DFT results

shorted metal-ferroelectric-metal structure of Pca2_1 Hf₀.₅Zr₀.₅O₂(001) with W(110) as top and bottom electrodes, 8 cation planes thick, ordered alloy, bcc W strained to fit the film, abrupt single-domain model, polarization counted from cubic fluorite, with 1 O removed for each outermost cation at its top interface by r2SCAN+rVV10 (remark: not checked against measurements) => difference between the polarities in the two interfaces' mean electron barrier (polarized up minus down) -0.80 eV, energy difference between the polarities (polarized up minus down) 0.51 J/m², voltage on the top electrode that makes both polarities equally stable (to first order) -0.50 V